Ti2NbBi (space group P42/mmc)
functional: r2SCAN+rVV10
bulk modulus: 131 GPa

Sr3Rh2O7 (space group Ccce)
functional: r2SCAN meta-GGA
contrast of the reflectance between polarisations at 633 nm: 15 points
mean ε2 of the transitions between bands from 800 to 2500 nm: 3.8
mean absorption of a small sphere in water from 700 to 1350 nm: 3.1 μm² per μm³
mean absorption of a small sphere in water from 400 to 700 nm: 20.1 μm² per μm³

MgCdZn2S4 (space group I-4)
functional: r2SCAN+rVV10
bulk modulus: 71 GPa

TaAu3 (space group I4/mmm)
functional: r2SCAN, from the optical spectrum
plasma energy of the free electrons: 4.38 eV

Na4Cu3FeO8(02-21) (space group R-3m)
functional: r2SCAN+U
remark: may be polar
surface energy: 0.92 J/m2

Sm3NiSi2 (space group Pnma)
functional: r2SCAN meta-GGA
shear modulus: 43 GPa
Young's modulus: 108 GPa

B2 ScAu(221)
functional: r2SCAN+rVV10
work function: 3.48 eV

BeZnSn2As4 (space group I-42m)
functional: HSE06 hybrid DFT
calculated least direct gap: 0.94 eV
density: 5.35 g/cm³
energy above competing phases: 4 meV/atom

SnTa3S6 (space group P63/mcm)
functional: r2SCAN meta-GGA
spin polarisation of the current, negative for the minority spin: 0.00 %
lowest plasma frequency of any direction: 0.57 eV
highest plasma frequency of any direction: 2.86 eV
resistivity times mean free path: 37.8 10⁻¹⁶ Ω m²
resistivity times mean free path, along the best axis: 25.8 10⁻¹⁶ Ω m²
resistivity times mean free path, along the worst axis: 607.3 10⁻¹⁶ Ω m²

Na2USe3 (space group C2/m)
functional: r2SCAN+rVV10
bulk modulus: 37 GPa

CaMnSe2 (space group R-3m)
functional: HSE06 hybrid DFT
calculated least direct gap: 2.92 eV

LuScO2 (space group R-3m)
functional: r2SCAN meta-GGA
bulk modulus: 131 GPa